Calculated properties

C11H18N2Sn [P-1], 119Sn Mössbauer parameters / r2SCAN+rVV10 / Sn IS vs. CaSnO3 or SnO2 1.02 mm/s / quadrupole splitting (QS) at the Sn site -1.86 mm/s / electric field gradient Vzz at Sn 20.8 ×10²¹ V/m² / (Vxx − Vyy)/Vzz at the Sn site 0.71
Y3ScSn2 [Ibam], 119Sn Mössbauer spectrum / r2SCAN / Sn IS vs. CaSnO3 or SnO2 1.72 mm/s / quadrupole splitting (QS) at the Sn site -0.23 mm/s / electric field gradient Vzz at Sn 2.70 ×10²¹ V/m² / (Vxx − Vyy)/Vzz at the Sn site 0.22
Sr2MgSn [Fm-3m], 119Sn Mössbauer parameters / r2SCAN / Sn IS vs. CaSnO3 or SnO2 2.02 mm/s / quadrupole splitting (QS) at the Sn site 0.00 mm/s
ScAg4Sn [P6/mmm], 119Sn Mössbauer spectrum / r2SCAN / Sn IS vs. CaSnO3 or SnO2 2.02 mm/s / quadrupole splitting (QS) at the Sn site 2.49 mm/s / electric field gradient Vzz at Sn -30.1 ×10²¹ V/m² / (Vxx − Vyy)/Vzz at the Sn site 0.00
V8Sn [I4/mmm], 119Sn Mössbauer parameters / r2SCAN / Sn IS vs. CaSnO3 or SnO2 1.54 mm/s / quadrupole splitting (QS) at the Sn site -0.69 mm/s / electric field gradient Vzz at Sn 8.32 ×10²¹ V/m² / (Vxx − Vyy)/Vzz at the Sn site 0.03
Mg14AlSn [Amm2], 119Sn Mössbauer parameters / r2SCAN / Sn IS vs. CaSnO3 or SnO2 2.26 mm/s / quadrupole splitting (QS) at the Sn site -0.25 mm/s / electric field gradient Vzz at Sn 2.66 ×10²¹ V/m² / (Vxx − Vyy)/Vzz at the Sn site 0.93
Pt5Sn [C2/m], 119Sn Mössbauer parameters / r2SCAN / Sn IS vs. CaSnO3 or SnO2 1.15 mm/s / quadrupole splitting (QS) at the Sn site 0.30 mm/s / electric field gradient Vzz at Sn -3.39 ×10²¹ V/m² / (Vxx − Vyy)/Vzz at the Sn site 0.70
HfSnS2 [R-3m], 119Sn Mössbauer spectrum / r2SCAN / Sn IS vs. CaSnO3 or SnO2 3.22 mm/s / quadrupole splitting (QS) at the Sn site -1.60 mm/s / electric field gradient Vzz at Sn 19.3 ×10²¹ V/m² / (Vxx − Vyy)/Vzz at the Sn site 0.00
Cu2InSnS4 [I-42m], 119Sn Mössbauer parameters / r2SCAN / Sn IS vs. CaSnO3 or SnO2 3.05 mm/s / quadrupole splitting (QS) at the Sn site -0.14 mm/s / electric field gradient Vzz at Sn 1.68 ×10²¹ V/m² / (Vxx − Vyy)/Vzz at the Sn site 0.00
Sn2GeAsP2 [Fmm2], 119Sn Mössbauer parameters / r2SCAN / Sn IS vs. CaSnO3 or SnO2 2.28 mm/s / quadrupole splitting (QS) at the Sn site 0.25 mm/s / electric field gradient Vzz at Sn -2.91 ×10²¹ V/m² / (Vxx − Vyy)/Vzz at the Sn site 0.55
AgSn2Sb2 [C2/m], 119Sn Mössbauer parameters / r2SCAN+rVV10 / Sn IS vs. CaSnO3 or SnO2 2.61 mm/s / quadrupole splitting (QS) at the Sn site -0.34 mm/s / electric field gradient Vzz at Sn 4.07 ×10²¹ V/m² / (Vxx − Vyy)/Vzz at the Sn site 0.04
Hf3Ti2Sn3 [P63/mcm], 119Sn Mössbauer parameters / r2SCAN / Sn IS vs. CaSnO3 or SnO2 1.61 mm/s / quadrupole splitting (QS) at the Sn site -1.02 mm/s / electric field gradient Vzz at Sn 11.8 ×10²¹ V/m² / (Vxx − Vyy)/Vzz at the Sn site 0.52
CaNi5Sn [Pnma], 119Sn Mössbauer parameters / r2SCAN / Sn IS vs. CaSnO3 or SnO2 1.54 mm/s / quadrupole splitting (QS) at the Sn site 0.62 mm/s / electric field gradient Vzz at Sn -6.81 ×10²¹ V/m² / (Vxx − Vyy)/Vzz at the Sn site 0.80
Nb6PdSn [Cmmm], 119Sn Mössbauer parameters / r2SCAN / Sn IS vs. CaSnO3 or SnO2 1.45 mm/s / quadrupole splitting (QS) at the Sn site -0.36 mm/s / electric field gradient Vzz at Sn 4.28 ×10²¹ V/m² / (Vxx − Vyy)/Vzz at the Sn site 0.19
Y2Sn [Pnma], 119Sn Mössbauer spectrum / r2SCAN / Sn IS vs. CaSnO3 or SnO2 1.74 mm/s / quadrupole splitting (QS) at the Sn site -0.92 mm/s / electric field gradient Vzz at Sn 10.6 ×10²¹ V/m² / (Vxx − Vyy)/Vzz at the Sn site 0.53
Ba2Ag4Zn3Sn [P-4m2], 119Sn Mössbauer parameters / r2SCAN / Sn IS vs. CaSnO3 or SnO2 2.05 mm/s / quadrupole splitting (QS) at the Sn site 0.91 mm/s / electric field gradient Vzz at Sn -11.0 ×10²¹ V/m² / (Vxx − Vyy)/Vzz at the Sn site 0.00